Simulation summary

- monoclinic β-Ga2O3 (C2/m) with 8.33% of the Ga atoms replaced by Mn (3.2×10²¹ cm⁻³), r2SCAN cell dimensions of the dopant-free crystal, periodic neutral dopants on 6-coordinate sites with O ligands, local point group m, spin-orbit effects excluded: TASK on r²SCAN geometries (remark: not checked against measurements; another form is close in energy, and other methods may prefer it) Mn character of the CBM 1.3 %, difference in conduction band edge energy between spin channels (minority minus majority) 0.059 eV